First-principles data

| Compound | Space group | Theory | Remark | Total magnetic moment per atom [Bohr magnetons per atom] |
|---|---|---|---|---|
| trigonal SrCd2As2 | P-3m1 | r2SCAN+rVV10 | - | 0.00 |
| rhombohedral Ba2Hf7O16 | R-3 | r²SCAN | - | 0.00 |
| monoclinic CoSi31B16P16 | C2 | r²SCAN | the magnetic order is undecided | 0.02 |
| triclinic Ag3Zr2F14 | P-1 | r²SCAN | - | 0.00 |